DFT results

At the optB88-vdW//r²SCAN+rVV10 level, the reaction InMe3 → C3H8In* + H* (by C-H scission, with the H going to the surface's N; InMe3 = trimethylindium) on bare TiN(100) (1.16 nm² cell) (remark: r2SCAN+rVV10 missed its lab check on barriers) shows an activation barrier (from the adsorbed state) of 1.31 eV and a transition-state energy (relative to the separated reactants) of 0.04 eV.
According to r2SCAN, an O atom (neighbours Zn at 1.94 Å (which has 5 O), Zn at 1.99 Å (4 O), Zn at 2.00 Å (4 O), Zn at 2.01 Å (4 O)) in a-InZnO (In:Zn = 1:3) (defect-free, quenched sample 3) (remark: not checked against measurements; a learned potential made the glass) has an initial-state O 1s binding-energy shift (relative to its element's mean in the defect-free film) of 0.36 eV.
According to r2SCAN, titanium (Ti) [P63/mmc] (in tension along [0001], other stresses relaxed) (remark: in r2SCAN the structure is unstable, or nearly so, even before it's strained) has a shortest Ti-Ti distance (among the unstrained crystal's neighbours, at the highest stress) of 2.7 Å and a longest Ti-Ti distance (among the unstrained crystal's neighbours, at the highest stress) of 3.65 Å.
At the rev-vdW-DF2 on r²SCAN+rVV10 geometries level, one H2 molecule in amorphous Al3O3N network (at one cell's bottleneck, in a ring of 4 Al and 4 O atoms, centred 1.89 Å from the nearest atom of the undisturbed glass, closest contact H to O 1.96 Å) (remark: not checked against measurements; a learned potential made the glass; bonds of the glass change; for the intact gas, which may also react with the glass) shows a barrier to permeation (highest point of the easiest path through the glass, relative to the free gas) of 2.51 eV and a barrier to diffusion (highest point of the easiest path through the glass, relative to the lowest site) of 2.10 eV.
According to HSE06-D3//r²SCAN+rVV10, MgCp2 adsorbed on Si0.5Ge0.5(100)-(2×1), with one Cl on each dimer atom (coverage 0.82 per nm², reacted: MgC10H10Cl (with Cl from the surface, on Cl and Si), 3 Mg-C and 1 C-H bonds opened and 1 C-H bond formed) (remark: not checked against measurements; one random arrangement of the alloy; other products may be lower) has a reactive adsorption energy from the gas (negative if exothermic) of -0.69 eV.
At the r²SCAN+rVV10 level, the reaction O-H* + Hf(NMe2)4 → O-Hf(NMe2)3* + HNMe2 (Hf(NMe2)4 = tetrakis(dimethylamido)hafnium) at a full inhibitor layer of pivalic acid (bound by tBuCOOH + OH* → C5H9O2* + H2O; 3.3 per nm²), less one molecule per cell, on amorphous HfO2 film surface with an areal OH density of 6.7/nm² (1.19 nm² cell) (remark: one patch of a glass that a learned potential made) shows a Bader charge of the reacting O atom at the transition state of -1.35 e, a Bader charge of the reacting H atom at the transition state of 0.45 e, a Bader charge of the reacting Hf atom at the transition state of 2.41 e and a Bader charge of the reacting N atom at the transition state of -1.23 e.
At the r²SCAN on r²SCAN+rVV10 geometries level, a Hf atom (bonded to 4 Cl, and to 2 Si of the surface) of intact adsorbed HfCl4 on clean Si(100)-p(2×2) with buckled dimers (coverage 0.85 per nm²) (remark: at best metastable, as a reacted form is lower; less sure, as electrons probably drifted into a level that the hole pulls down) shows a Bader charge of Hf (with the core hole, counting its charge) of 2.00 e and an adsorbate's gain of Bader electrons with the core hole (which overstates the charge transfer) of 0.71.
According to PBEsol ΔSCF on r²SCAN+rVV10 geometries, a W atom (in Cl4W; bonded to 4 Cl, and to 3 Ru of the surface) of the adsorbed product of the step WCl5 → WCl4* + Cl* on adsorbate-free Ru(0001) (coverage 0.99 per nm²) (remark: not checked against measurements; the product may have lower forms; less sure for a transition metal in a compound) has a core-level W 4f7/2 binding-energy shift (relative to W bonded to 6 F in gaseous WF6, after adding the adsorbate-free surface's work function) of -7.85 eV.